First-principles data

HfZrN₂ (P4/mmm), C(N) center (next to 2 Hf and 4 Zr), under +1% of biaxial strain in the (001) plane, 1 in 16
functional: DFT (PBEsol)
remark: doubtful
substitutional energy: 1.50 eV

Bi3SbSe3Te3 (P1), Sn substituting for Bi (site 1 of 3), 1 in 9
functional: PBE+D3(BJ)
substitutional energy: 0.12 eV

ZnGeO₃ ilmenite, Ag(Zn) center, 1 in 8
functional: DFT-LDA
remark: doubtful: it includes the strain energy of another functional's geometry
substitutional energy: 4.05 eV

GaAl3PSb2As (Pm), Sn substituting for Sb (next to 4 Al), 1 in 8
functional: vdW-DF-cx
remark: doubtful: it includes the strain energy of another functional's geometry
substitutional energy: 1.10 eV